First-principles data

LiCu2P2 [I4/mmm] was studied in r2SCAN+rVV10, where its minimum plasma frequency over all directions equals 4.87 eV, its intraband plasma frequency maximised over crystal directions equals 5.02 eV, its v$_{F}$ (rms) equals 8.43 10⁵ m/s, its resistivity–mean free path product equals 17.2 10⁻¹⁶ Ω m², its best-axis resistivity scaling figure of merit ρ$_{0}$ × λ equals 16.7 10⁻¹⁶ Ω m² and its ρ$_{0λ}$ along the worst transport axis equals 17.4 10⁻¹⁶ Ω m².
ScNbB$_{4}$ [P6/mmm] was studied in r2SCAN meta-GGA, where its minimum plasma frequency over all directions equals 3.62 eV, its intraband plasma frequency maximised over crystal directions equals 4.78 eV, its v$_{F}$ (rms) equals 7.05 10⁵ m/s, its resistivity–mean free path product equals 18.7 10⁻¹⁶ Ω m², its best-axis resistivity scaling figure of merit ρ$_{0}$ × λ equals 15.7 10⁻¹⁶ Ω m² and its ρ$_{0λ}$ along the worst transport axis equals 30.0 10⁻¹⁶ Ω m².
MgPd2Sn2 [P-4m2] was studied in r2SCAN meta-GGA, where its minimum plasma frequency over all directions equals 5.67 eV, its intraband plasma frequency maximised over crystal directions equals 6.35 eV, its v$_{F}$ (rms) equals 8.27 10⁵ m/s, its resistivity–mean free path product equals 11.4 10⁻¹⁶ Ω m², its best-axis resistivity scaling figure of merit ρ$_{0}$ × λ equals 10.5 10⁻¹⁶ Ω m² and its ρ$_{0λ}$ along the worst transport axis equals 13.8 10⁻¹⁶ Ω m².
Sr$_{4}$Pt$_{4}$GeP$_{3}$ [P2$_{1}$] was studied in r2SCAN meta-GGA, where its minimum plasma frequency over all directions equals 1.16 eV, its intraband plasma frequency maximised over crystal directions equals 1.70 eV, its v$_{F}$ (rms) equals 1.96 10⁵ m/s, its resistivity–mean free path product equals 53.5 10⁻¹⁶ Ω m², its best-axis resistivity scaling figure of merit ρ$_{0}$ × λ equals 38.2 10⁻¹⁶ Ω m² and its ρ$_{0λ}$ along the worst transport axis equals 73.1 10⁻¹⁶ Ω m².
Within DFT (PBEsol), NbPb$_{4}$Se$_{2}$ [P3m1] is found to have a minimum plasma frequency over all directions of 1.43 eV, an intraband plasma frequency maximised over crystal directions of 6.25 eV, a v$_{F}$ (rms) of 8.18 10⁵ m/s, a resistivity–mean free path product of 16.3 10⁻¹⁶ Ω m², a best-axis resistivity scaling figure of merit ρ$_{0}$ × λ of 11.3 10⁻¹⁶ Ω m² and a ρ$_{0λ}$ along the worst transport axis of 137.0 10⁻¹⁶ Ω m².
BaIr$_{2}$P$_{2}$ [I4/mmm] was studied in r2SCAN meta-GGA, where its minimum plasma frequency over all directions equals 4.15 eV, its intraband plasma frequency maximised over crystal directions equals 4.43 eV, its v$_{F}$ (rms) equals 5.45 10⁵ m/s, its resistivity–mean free path product equals 15.1 10⁻¹⁶ Ω m², its best-axis resistivity scaling figure of merit ρ$_{0}$ × λ equals 14.4 10⁻¹⁶ Ω m² and its ρ$_{0λ}$ along the worst transport axis equals 16.6 10⁻¹⁶ Ω m².
Within DFT (PBE), ReAgAl [P4/nmm] is found to have a minimum plasma frequency over all directions of 2.27 eV, an intraband plasma frequency maximised over crystal directions of 4.65 eV, a v$_{F}$ (rms) of 4.07 10⁵ m/s, a resistivity–mean free path product of 14.3 10⁻¹⁶ Ω m², a best-axis resistivity scaling figure of merit ρ$_{0}$ × λ of 11.2 10⁻¹⁶ Ω m² and a ρ$_{0λ}$ along the worst transport axis of 31.3 10⁻¹⁶ Ω m².
Li$_{2}$NiSn$_{2}$ [I4/mmm] was studied in r2SCAN meta-GGA, where its minimum plasma frequency over all directions equals 3.68 eV, its intraband plasma frequency maximised over crystal directions equals 5.24 eV, its v$_{F}$ (rms) equals 6.80 10⁵ m/s, its resistivity–mean free path product equals 16.8 10⁻¹⁶ Ω m², its best-axis resistivity scaling figure of merit ρ$_{0}$ × λ equals 14.1 10⁻¹⁶ Ω m² and its ρ$_{0λ}$ along the worst transport axis equals 26.9 10⁻¹⁶ Ω m².